DFT results

With r²SCAN, we obtain for zeolite SSZ-24 (SiO2) (space group P6/mcc, #192) a density ρ of 1.70 g/cc. As measured, SiO2 (α-tridymite) has a density of 2.27 g/cm³ (298 K).
With r²SCAN, we obtain for hexagonal Hf6Sb2As (space group P-62m, #189) a density ρ of 12.3 g/cc.
With r2SCAN+U, we obtain for SrVO3 (space group Cmcm) a density ρ of 3.39 g/cc.
With r2SCAN+rVV10, we obtain for Ga2Te3 (space group Cm) a density ρ of 5.55 g/cc. As measured, Ga2Te3 (sphalerite, F-43m) has a density of 5.75 g/cm³.
With r²SCAN, we obtain for CoRu5Ga6 (space group Immm) a density ρ of 10.2 g/cc.
With r²SCAN, we obtain for orthorhombic Y2Si(PO4)2(P2O7) (space group P21212, #18) a density ρ of 3.02 g/cc.
Calculations on monoclinic Sr2CrWO6 (space group P21/c, #14) with r2SCAN+U yield a density ρ of 6.94 g/cc.
With r²SCAN, we obtain for monoclinic Au3Zn2In2 (space group C2/m, #12) (remark: elastically unstable) a density ρ of 11.8 g/cc.
With r²SCAN, we obtain for tetragonal CoNi8 (space group I4/mmm, #139) a density ρ of 9.13 g/cc.
With r²SCAN, we obtain for hexagonal SrLa2Ge6 (space group P6/mmm, #191) a density ρ of 6.02 g/cc.
With r²SCAN, we obtain for monoclinic BiGaSnO5 (space group C2/c, #15) a density ρ of 7.44 g/cc.
Calculations on monoclinic Ca2Cu(PO4)2 (space group C2/m, #12) with r²SCAN yield a density ρ of 3.33 g/cc.
Calculations on orthorhombic Ba2InAsSe5 (space group Cmc21, #36) with r2SCAN+rVV10 yield a density ρ of 5.49 g/cc.
With r2SCAN+rVV10, we obtain for rucklidgeite (PbBi2Te4) a density ρ of 7.78 g/cc. Experimentally, it has a density of 7.92 g/cm³ (trigonal).
Calculations on orthorhombic La2Ag4Zn3 (space group Fmmm, #69) with r²SCAN (remark: elastically unstable) yield a density ρ of 8.15 g/cc.
Calculations on monoclinic MnIrGe2 (space group C2/m, #12) with r²SCAN yield a density ρ of 10.4 g/cc.